Simulation summary

RhCuAuIn (Pmmm, orthorhombic) | DFT-r2SCAN | g(EF): 0.21 per eV per atom
Y4PTe2Se (P2/m, monoclinic) | r2SCAN+rVV10 | g(EF): 0.37 per eV per atom